Computed values

- indium gallium aluminum arsenide (InGaAlAs₃) (No. 1), Ge-for-Al substitution (site 1 of 2), sublattice concentration 1/4: LDA (remark: doubtful: it includes the strain energy of another functional's geometry) substitutional energy 1.52 eV
- ordered In₀.₂Al₀.₈Sb (No. 8), Cd-for-Al substitution (site 3 of 4), sublattice concentration 1/12: PBE (remark: doubtful: it includes the strain energy of another functional's geometry) substitutional energy 0.59 eV
- calcite-type vanadium borate, Ti-for-vanadium substitution, sublattice concentration 1/8: PBEsol substitutional energy -1.65 eV
- W2S3Te (P3m1), Br substituting for S (site 3 of 3), 1 in 12: PET-MAD-S 1.6+D3(BJ) (machine-learned potential) substitutional energy 1.20 eV